* AlGaLa (P-6m2, No. 187): r2SCAN meta-GGA electron-phonon resistivity at 300 K 42.3 uOhm cm
* ZrNiPt2 (I4/mmm): r2SCAN meta-GGA electron-phonon resistivity at 300 K 15.1 uOhm cm
* PdScZn (Cmcm, No. 63): r2SCAN meta-GGA electron-phonon resistivity at 300 K 17.5 uOhm cm
* Ca2N (R-3m): r2SCAN meta-GGA electron-phonon resistivity at 300 K 9.8 uOhm cm
* β-Bi2Pd: r2SCAN meta-GGA electron-phonon resistivity at 300 K 40.2 uOhm cm
* LuCuZnIn (F-43m): DFT (PBEsol) electron-phonon resistivity at 300 K 10.0 uOhm cm
* S2SrY (P4/nmm, No. 129): DFT (PBEsol) electron-phonon resistivity at 300 K 61.3 uOhm cm
* CdInPt (I4/mmm, No. 139): DFT (PBEsol) electron-phonon resistivity at 300 K 8.8 uOhm cm
* Y3SnC (Pm-3m): DFT (PBEsol) electron-phonon resistivity at 300 K 28.5 uOhm cm
* shandite-type In2Ni3S2: r2SCAN meta-GGA electron-phonon resistivity at 300 K 25.3 uOhm cm
* purple plague (Al2Au): r2SCAN meta-GGA electron-phonon resistivity at 300 K 6.0 uOhm cm [observed: resistivity = 8 μΩ cm]
* AgAl3Au2Os2 (P4/mmm, No. 123): DFT (PBEsol) electron-phonon resistivity at 300 K 12.0 uOhm cm
* half-Heusler RuSbZr: DFT (PBEsol) electron-phonon resistivity at 300 K 55.8 uOhm cm
* P2ScZr (P4/mmm, No. 123): r2SCAN meta-GGA electron-phonon resistivity at 300 K 18.7 uOhm cm
* Al3Ir4Mg (Im-3m, No. 229): r2SCAN meta-GGA electron-phonon resistivity at 300 K 1.6 uOhm cm
* ILa (R-3m, No. 166): r2SCAN meta-GGA electron-phonon resistivity at 300 K 39.0 uOhm cm
* BaRuBH (P4/nmm): DFT (PBEsol) electron-phonon resistivity at 300 K 176.0 uOhm cm
* Bi2PtZr6 (P-62m, No. 189): r2SCAN meta-GGA electron-phonon resistivity at 300 K 50.5 uOhm cm
* YRhH3 (Cmcm): DFT (PBEsol) electron-phonon resistivity at 300 K 18.2 uOhm cm
* BaP2Rh2 (I4/mmm, No. 139): r2SCAN meta-GGA electron-phonon resistivity at 300 K 36.3 uOhm cm
* L12 Rh3Zr: r2SCAN meta-GGA electron-phonon resistivity at 300 K 12.0 uOhm cm
* Sr2PtH6 (Fm-3m): DFT (PBEsol) electron-phonon resistivity at 300 K 110.3 uOhm cm
* IIrLaY (P-3m1, No. 164): DFT (PBEsol) electron-phonon resistivity at 300 K 51.7 uOhm cm
* Mg2Pt4Si (P4/mmm): r2SCAN meta-GGA electron-phonon resistivity at 300 K 6.0 uOhm cm